Computed values

When a nanosheet of monoclinic ScBi<sub>2</sub>SbTe<sub>6</sub> (space group Cm) (layer number N = 1) is calculated with PBE+D3(BJ), the mean distance to the nearest neighbour is 2.968 Å, the height between the outermost atoms is 7.417 Å, the lattice constant a is 4.243 Å and the lattice constant b is 7.418 Å.

We ran PBE on the (100) facet of orthorhombic TiMoCu<sub>2</sub> (space group Pmn2<sub>1</sub>) (6.6 Å thick film) and found that its mean distance to the nearest neighbour is 2.512 Å, its distance between the film's outermost nuclei is 4.501 Å and its shortest distance between two atoms is 2.410 Å.

We ran PBE+D3(BJ) on a nanosheet of orthorhombic PAsO<sub>4</sub> (space group Pnma) (2L) and found that its mean distance to the nearest neighbour is 1.594 Å, its height between the outermost atoms is 9.237 Å and its mean spacing of the layers is 4.148 Å.

When the (0001) surface of InCu3O2 (space group R-3m) (9.7 Å film) is calculated with PBEsol, the mean distance to the nearest neighbour is 1.917 Å, the distance between the film's outermost nuclei is 7.860 Å and the shortest distance between two atoms is 1.815 Å.

When the (110) facet of tetragonal IrPtAl<sub>2</sub> (space group P4/mmm) (6.1 Å thick film) is calculated with PBE, the mean distance to the nearest neighbour is 2.618 Å, the distance between the film's outermost nuclei is 4.265 Å and the shortest distance between two atoms is 2.574 Å.

When the (110) facet of stishovite (SiO<sub>2</sub>) (8.9 Å thick film) is calculated with PBEsol, the mean distance to the nearest neighbour is 1.736 Å, the distance between the film's outermost nuclei is 8.268 Å and the shortest distance between two atoms is 1.677 Å.

We ran r2SCAN on the (001) facet of β-La (7.7 Å thick film) and found that its mean distance to the nearest neighbour is 3.522 Å, its distance between the film's outermost nuclei is 4.667 Å and its shortest distance between two atoms is 3.522 Å.

When a nanosheet of monoclinic AlVTe<sub>4</sub> (space group P2/m) (layer number N = 1) is calculated with PBE+D3(BJ), the mean distance to the nearest neighbour is 2.732 Å, the height between the outermost atoms is 3.563 Å, the lattice constant a is 3.321 Å and the lattice constant b is 7.016 Å.

We ran r2SCAN+D3(BJ) on a sheet of InGaSSe (space group R3m) (1 layer) and found that its mean distance to the nearest neighbour is 2.491 Å, its height between the outermost atoms is 4.969 Å and its lattice constant a is 3.804 Å.

When a nanosheet of Hf<sub>2</sub>Zr<sub>2</sub>S<sub>4</sub>Te<sub>3</sub>Se is calculated with PBEsol, the mean distance to the nearest neighbour is 2.628 Å, the height between the outermost atoms is 3.853 Å, the lattice constant a is 7.303 Å, the lattice constant b is 12.93 Å, the mean distance from Se to its 3 nearest neighbours is 2.652 Å and the mean distance from Te to its 3 nearest neighbours is 2.882 Å.

We ran rVV10 on a nanosheet of rhombohedral MoS<sub>2</sub> (2L) and found that its mean distance to the nearest neighbour is 2.435 Å, its height between the outermost atoms is 9.342 Å and its mean spacing of the layers is 6.188 Å.

When the (010) facet of M-YTaO<sub>4</sub> (space group C2/c) (16.6 Å thick film) is calculated with PBE, the mean distance to the nearest neighbour is 1.958 Å, the distance between the film's outermost nuclei is 15.84 Å and the shortest distance between two atoms is 1.863 Å.